DFT results

compound & case & method & remark & log10 of the thermal desorption rate constant k$_{des}$ in s⁻¹ at 200 °C & log10 of the thermal desorption rate constant k$_{des}$ in s⁻¹ at 300 °C & log10 of the thermal desorption rate constant k$_{des}$ in s⁻¹ at 400 °C \\
\hline
Al(CH$_{3}$)$_{2}$Cl adsorbed on the ZrAl$_{3}$(110) surface, D0₂₃ structure, Al-terminated & - & detailed balance with unit sticking on RPBE//rev-vdW-DF2 & the same calculation in rev-vdW-DF2 missed its lab check on binding energies; some starts fell apart, so it may be short-lived & 12.1 & 13.1 & 13.7 \\
SiF$_{3}$CH$_{3}$ surface species on a Mo$_{5}$Si$_{3}$(110) slab with silicon termination & - & detailed balance with unit sticking on rev-vdW-DF2 & this method missed its lab check on binding energies & 12.7 & 13.1 & 13.3 \\
AlCl3 on the (111) surface of nickel & - & detailed balance with unit sticking on optB88-vdW//rev-vdW-DF2 & the same calculation in rev-vdW-DF2 missed its lab check on binding energies; some starts fell apart, so it may be short-lived & -2.8 & 0.4 & 2.7 \\
AlH2(iPr-amd) adsorbed on Al/Cu-terminated η2-CuAl(001) (axes b < c < a) & iPr-amd: N,N'-diisopropylacetamidinate & detailed balance with unit sticking on rev-vdW-DF2 & this method missed its lab check on binding energies & -2.5 & 1.4 & 4.1 \\
AlCl3 on the (100) surface of rhodium & - & detailed balance with unit sticking on rev-vdW-DF2 & this method missed its lab check on binding energies & -8.6 & -4.3 & -1.3 \\
SiCl$_{3}$F adsorbed on the Si-terminated HfSi(210) surface (b < c < a) & - & detailed balance with unit sticking on rev-vdW-DF2 & this method missed its lab check on binding energies & 10.5 & 11.4 & 12.0 \\
adsorbed Al(Me-amd)I2 on the aluminum-terminated (100) face of NiAl & Me-amd: N,N'-dimethylacetamidinate & detailed balance with unit sticking on RPBE//rev-vdW-DF2 & the same calculation in rev-vdW-DF2 missed its lab check on binding energies; a bond is so stretched that an adsorbate may be little more than its pieces & 6.4 & 9.0 & 10.8 \\
SiH$_{3}$CH$_{3}$ adsorbate on the Co/Si-terminated CoSi$_{2}$(110) facet & - & detailed balance with unit sticking on r2SCAN+rVV10//rev-vdW-DF2 & the same calculation in rev-vdW-DF2 missed its lab check on binding energies; some starts fell apart, so it may be short-lived & 11.2 & 11.7 & 12.0 \\
SiI$_{2}$ on a tetragonal MoSi$_{2}$(110) surface terminated by both Mo and Si atoms & - & detailed balance with unit sticking on r2SCAN+rVV10//rev-vdW-DF2 & the same calculation in rev-vdW-DF2 missed its lab check on binding energies; some starts fell apart, so it may be short-lived & -19.0 & -12.7 & -8.4 \\
Ni(PF$_{3}$)$_{4}$ on δ-Ni$_{2}$Si(100), Ni-terminated, in the b < a < c axis setting & - & detailed balance with unit sticking on rev-vdW-DF2 & this method missed its lab check on binding energies; some starts fell apart, so it may be short-lived & 11.8 & 12.6 & 13.2 \\
CHCF(ads) on Ir(100) & - & detailed balance with unit sticking on r2SCAN+rVV10//rev-vdW-DF2 & the same calculation in rev-vdW-DF2 missed its lab check on binding energies & -33.2 & -24.4 & -18.2 \\
CH$_{3}$C(CH$_{3}$)NH surface species on a Ni$_{2}$Al$_{3}$(10$\bar{1}$1) slab with aluminum termination & - & detailed balance with unit sticking on rev-vdW-DF2 & this method missed its lab check on binding energies & -5.4 & -1.2 & 1.7 \\
AlH(N(CH3)2)2 adsorbed on Al/Cu-terminated θ-CuAl2(101) & - & detailed balance with unit sticking on r2SCAN+rVV10//rev-vdW-DF2 & the same calculation in rev-vdW-DF2 missed its lab check on binding energies & -8.4 & -3.5 & -0.2 \\
RuCl4* on Al/Ru-terminated RuAl(110) & - & detailed balance with unit sticking on r2SCAN+rVV10//rev-vdW-DF2 & the same calculation in rev-vdW-DF2 missed its lab check on binding energies; may be bound too weakly, as this method favours another spin; the slab's lower magnetic state isn't used & -48.0 & -36.4 & -28.3 \\
SiF$_{2}$I$_{2}$/NiSi(010) (Ni/Si-terminated, axis convention b < a < c) & - & detailed balance with unit sticking on optB88-vdW//rev-vdW-DF2 & the same calculation in rev-vdW-DF2 missed its lab check on binding energies & 10.3 & 11.3 & 12.0 \\
MeCpH adsorbed on Si-terminated ZrSi2(021) (axes c < a < b) & MeCpH: 1-methylcyclopentadiene & detailed balance with unit sticking on r2SCAN+rVV10//rev-vdW-DF2 & the same calculation in rev-vdW-DF2 missed its lab check on binding energies & 1.1 & 4.1 & 6.2 \\
cyclo[CH2CH2CH2CHCH] adsorbed on Pt(111) & - & detailed balance with unit sticking on r2SCAN+rVV10//rev-vdW-DF2 & the same calculation in rev-vdW-DF2 missed its lab check on binding energies & -3.0 & 0.7 & 3.2 \\
Ni(PF3)4 adsorbed on Si-terminated NiSi2(111) & - & detailed balance with unit sticking on rev-vdW-DF2 & this method missed its lab check on binding energies & 12.5 & 13.2 & 13.6 \\
CH3Br adsorbed on Sc/Si-terminated ScSi(010) (axes c < a < b) & - & detailed balance with unit sticking on optB88-vdW//rev-vdW-DF2 & the same calculation in rev-vdW-DF2 missed its lab check on binding energies & 7.2 & 8.5 & 9.4 \\
Cu(P(CH3)3)Cp adsorbed on Cu(111) & - & detailed balance with unit sticking on r2SCAN+rVV10//rev-vdW-DF2 & the same calculation in rev-vdW-DF2 missed its lab check on binding energies & -5.5 & -1.6 & 1.1 \\
CH$_{2}$CCH$_{2}$ adsorbate on the Hf/N-terminated HfN(100) facet & - & detailed balance with unit sticking on r2SCAN+rVV10//rev-vdW-DF2 & the same calculation in rev-vdW-DF2 missed its lab check on binding energies & -8.9 & -4.4 & -1.2 \\
Ti(N(CH$_{3}$)$_{2}$)4 adsorbed on the Si/Ti-terminated (0001) surface of Ti$_{5}$Si$_{3}$ & - & detailed balance with unit sticking on rev-vdW-DF2 & this method missed its lab check on binding energies & -10.6 & -4.8 & -0.7 \\